First-principles data

Crystal	Symmetry	System	Method	Result
LiBiO3	R-3	-	LDA	c44 20.24 GPa; highest zone-center phonon frequency of the computed cell 546.9 1/cm; ν (Hill average) 0.323; longitudinal acoustic velocity (polycrystalline average) 4.101 km/s; transverse elastic wave velocity in the polycrystal 2.099 km/s; Debye temperature from elastic constants 305.7 K
ordered Zr0.5Ti0.5N	P4/mmm	(110) slab, 8.8 Å thick	BLYP	DOS near E_F (about ±0.2 eV) 0.460 states/eV per atom
GaAl5Sb2As4	Pmm2	-	PET-MAD-S 1.6 (machine-learned potential)	longitudinal acoustic velocity (polycrystalline average) 5.086 km/s; transverse elastic wave velocity in the polycrystal 2.910 km/s; Debye temperature from elastic constants 329.6 K
Pd2PtAu2Ag	Amm2	-	PET-OMat-S (machine-learned potential)	incompressibility 151 GPa